Simulation summary

Crystal, Symmetry, System, Method, Remark, Result
aqueous complexation equilibrium TaOCl(OH)3(H2O)⁻ + H⁺ + Cl⁻ = TaCl2(OH)4⁻ + H2O, -, -, ωB97M-V/SMD//B3LYP-D4 with no outer waters and a literature proton hydration energy, "not checked against measurements, and ωB97M-V/SMD's mean absolute error on binding constants is 8.1 log units", log10 of the equilibrium constant at 25 °C 6.4; standard Gibbs energy of reaction at 25 °C -36.7 kJ/mol
amorphous InGaZnO4 of low density (5.24 g/cm³), -, "Ga atom (neighbours O at 1.86, 1.89 and 1.91 Å; H at 1.63 Å; nearest metal Zn at 2.69 Å; 1.63 Å from the defect) at an O vacancy holding one H (charge -1; as H on metal; the missing O was bonded to 1 In, 1 Ga and 1 Zn; nearest metals In at 1.5 Å, Ga at 1.7 Å, Zn at 1.9 Å, Zn at 3.4 Å and Zn at 3.4 Å)", HSE06 on r2SCAN geometries, "such values missed their lab check; a learned potential made the glass; metals trap two of the electrons, and in HSE06 such forms are almost never as stable as charge +1", quadrupole coupling C_Q of ⁷¹Ga 32.6 MHz; field-gradient asymmetry η 0.32
"m-HfO2(-111) with 2.3 terminal and 2.3 bridging OH nm⁻², after F substitution of 1.5 OH nm⁻²", -, 1.31 nm^2 surface supercell, r2SCAN+rVV10, from a provisional projection, mean ICOHP of the intact back bonds to O before the modification (surface Hf bonded to 1 F of the added atoms) -4.13 eV; mean ICOHP of the intact back bonds to O after the modification (surface Hf bonded to 1 F of the added atoms) -4.14 eV
monolayer penta-PdS2 (free-standing) containing Rh_Pd, -, -, HSE, -, most stable charge with Fermi level in mid gap 0.00 e; highest stable charge 0.00 e; lowest stable charge -1 e
gas-phase dissociation AsHMe⁺ → AsH⁺ + CH3, -, -, ωB97M-V//ωB97X-D3(BJ), not checked against measurements, dissociation energy at 0 K 3.52 eV
"MoO2Cl2* dissociation to MoO2Cl* + Cl* over Cl-precovered (4.8 nm⁻²), Si-terminated tetragonal MoSi2(112)", -, cell cross-section 1.24 nm^2, harmonic transition-state theory on rev-vdW-DF2, "this method missed its lab check on clean surfaces' barriers; the surface itself rearranges; the layer rearranges into a higher form than its reference, and a lower one may exist; may be too fast, as any rise to the separated fragments isn't counted", "log10 of the forward rate constant in s⁻¹ (200 °C) 10.9; log10 of the forward rate constant in s⁻¹ (300 °C) 11.2; log10 of the forward rate constant in s⁻¹ (400 °C) 11.4; log10 of the reaction probability per collision from the gas (300 °C, if the layer doesn't block it) 0.0"
bare Mo(110) slab, -, "inhibitor layer of trimethylamine (bound by NMe3 → C3H8N* + ½ H2), simulation cell cross-section 1.54 nm²", RPBE//r2SCAN+rVV10, r2SCAN+rVV10 missed its lab check on layers' densities and losses; its electronic state is in doubt, reaction energy per added molecule (from 0 to 0.7 per nm²) -0.09 eV; reaction energy per added molecule (from 0.7 to 1.3 per nm²) 0.09 eV; reaction energy per added molecule (from 1.3 to 2 per nm²) 0.34 eV; reaction energy per added molecule (from 2 to 2.6 per nm²) 0.46 eV; reaction energy per added molecule (from 2.6 to 3.3 per nm²) 0.97 eV; reaction energy per added molecule (from 3.3 to 3.9 per nm²) 1.68 eV
hexagonal WC, "P-6m2, No. 187", "free-standing [0001] NW (diameter 1.33 nm), 38 atoms per unit cell, composition W19C19, T = 300 K, transport along the wire axis", RPBE on rescaled r2SCAN geometries, not checked against measurements; partly reconstructed from the ideal cut; functionals differ widely on its moments; the k-mesh may miscount a channel, ballistic conductance 11.2 G₀; ballistic conductance per cross-sectional area 0.610 ×10¹⁵ S/m²; ratio to the bulk's ballistic conductance per area 2.67; ratio to the bulk's conductivity (at the same constant relaxation time) 1.75
bare bixbyite In2O3(111), -, "etch step CHF3(g) → CHF2 (on 1 O) + F (on 2 In) (CHF3 breaking its C-F bond), 1.78 nm² cell", rev-vdW-DF2//r2SCAN+rVV10, not checked against measurements, adsorption energy before reaction (negative if bound) -0.46 eV; reaction energy (from the separated reactants to the product) -1.93 eV
"C-adatom-covered HfSi(210) (Si-terminated, axes b < c < a)", -, cell cross-section 1.07 nm^2, rev-vdW-DF2, the surface itself rearranges, work function (7.5 per nm²) 4.66 eV; mean Bader charge per adsorbate (7.5 per nm²) -2.17 e; work function (8.4 per nm²) 4.84 eV; mean Bader charge per adsorbate (8.4 per nm²) -2.18 e; work function (11.2 per nm²) 5.27 eV; mean Bader charge per adsorbate (11.2 per nm²) -2.11 e
amorphous indium gallium zinc oxide with an atomic ratio of In:Ga:Zn = 1:4:1, -, "Ga atom (bonded to 5 O; 3.21 Å from the defect) at an O vacancy holding one H (charge +1; as H on metal; the missing O was bonded to 3 Ga; nearest metals Ga at 1.8 Å, Ga at 2.3 Å, Ga at 2.8 Å, Ga at 3.0 Å and Ga at 3.1 Å)", HSE06 on r2SCAN geometries, such values missed their lab check; a learned potential made the glass, quadrupole coupling C_Q of ⁷¹Ga 7.4 MHz
"loss of one H atom from adsorbed C2H2 to the Cu(111) surface, leaving CHC* and H*", -, -, rev-vdW-DF2, -, C-H distance in the transition state (breaking bond) 1.59 Å; magnitude of the transition state's imaginary frequency (rigid slab) 1138 cm-1; net Bader charge on the adsorbate in the transition state -0.70 e; zero-point correction to the forward barrier -0.20 eV
tetragonal (P42/nmc) HfO2 with Si on 6.25% of the cation sites, -, "clamped to the polar phase's (111) plane at +3% biaxial strain, in its own lowest orientation, one quasi-random Hf30Si2O64 cell", r²SCAN, "not checked against measurements; the tetragonal cell is distorted, and is tetragonal only on average", shortest edge of the pseudocubic cell 5.055 Å; middle edge of the pseudocubic cell 5.149 Å; longest edge of the pseudocubic cell 5.235 Å
initially clean amorphous Al2O3 after adsorption of 0.9 HCl/nm², -, 1.11 nm^2 surface supercell, r2SCAN+rVV10, "a rebuilt layer, which a real surface needn't reach; one patch of a glass that a learned potential made", mean Bader charge (added H bonded to 1 O) 0.62 e; mean H-O bond length (added H bonded to 1 O) 0.959 Å
amorphous indium gallium zinc oxide with an atomic ratio of In:Ga:Zn = 10:1:1, -, "O atom (bonded to 2 In and 1 Ga; 3.20 Å from the defect) at an O vacancy holding one H (charge -1; as H on metal; the missing O was bonded to 4 In; nearest metals In at 1.7 Å, In at 1.9 Å, In at 2.2 Å, In at 3.1 Å and In at 3.7 Å)", r²SCAN, "such values missed their lab check; a learned potential made the glass; it may ionize in a larger cell; metals trap two of the electrons, and in HSE06 such forms are almost never as stable as charge +1", quadrupole coupling C_Q of ¹⁷O 3.29 MHz; field-gradient asymmetry η 0.68
supported Rh cluster (3 atoms) on clean TiO2(110) in the rutile structure, -, no chemical reaction with the support, rev-vdW-DF2, the same calculation in r2SCAN+rVV10 missed its lab check; depends on the slab's thickness, energy of the heaped or upright form less the flat-lying form 0.46 eV
monocation [Ce(C4H4O6)(H2O)6]⁺ in water solution, -, "dodecahedral, doublet, ligand bound by 2 carboxyl O, protonated at alcohol O ×2; ligand, in any protonation state: L-tartrate", ωB97M-V/SMD//B3LYP-D4 with no outer waters, -, intrinsic atomic orbital charge on Ce 1.48 e; intrinsic atomic orbital charge on the L-tartrate ligand -1.35 e; mean intrinsic atomic orbital charge per water ligand 0.14 e; intrinsic atomic orbital charge on the most positive H 0.430 e; spin population on Ce 1.01
gaseous H2O, -, name: water, ωB97X-D3(BJ), -, zero-point energy 0.584 eV
2H-MoSe2 (P63/mmc) with P on 6.25% of the Se sites (2.0×10²¹ cm⁻³), -, "bulk layered crystal, periodic array of neutral dopants, at the undoped r2SCAN+rVV10 lattice, no spin-orbit coupling", r2SCAN on r2SCAN+rVV10 geometries, not checked against measurements, computed band gap of the undoped host 0.998 eV
GaN, -, "rhodium substituting for gallium (Rh_{Ga}), spin magnetic moments of 1 and 2 μB in charge states +1 and 0, respectively", HISS, "such barriers missed their lab check, and real ones can be far lower", Marcus capture barrier (electron capture at charge +1) 1.23 eV; Marcus capture barrier (hole capture at charge 0) 0.27 eV
Al-site Co at the [1-10] symmetric tilt Σ3 (111) grain boundary in CsCl-type RhAl, -, A = 0.61 nm² per solute, GGA-PBEsol, not checked against measurements; the fracture surfaces are metastable, Rice-Wang change in the work of separation per solute atom (negative if embrittling) (solute at its most stable site on either fracture surface) -0.06 eV
reaction Rh(acac)(cod)* → Rh(cyclo[CH2CH2CHCHCH2CHCHCH])(acac)* + H* on Rh(111) precovered with 1.3 acac per nm², -, "1.57 nm² cell, acac: acetylacetonate, cod: 1,5-cyclooctadiene", optB88-vdW//rev-vdW-DF2, the same calculation in rev-vdW-DF2 missed its lab check on clean surfaces' barriers; any barrier to entering the layer is left out, energy of the transition state relative to the gas-phase reactant -1.57 eV
elementary step AlH(CH3)I* → Al(CH3)I* + H* at the Al/Sc-terminated (111) surface of Al3Sc, -, -, r2SCAN+rVV10//rev-vdW-DF2, this method puts whole depositions too far uphill, reaction energy (each species adsorbed separately) -0.38 eV
"free-standing SnO2(100) thin film (rutile, P42/mnm, 6 cation layers)", -, "pristine surfaces, ε_biaxial = -2%", r2SCAN+rVV10, not checked against measurements; the k-mesh can miss a band edge, ionisation energy (mean of both faces) 8.53 eV; electron affinity (mean of both faces) 6.23 eV; computed band gap (counting any surface states) 2.3 eV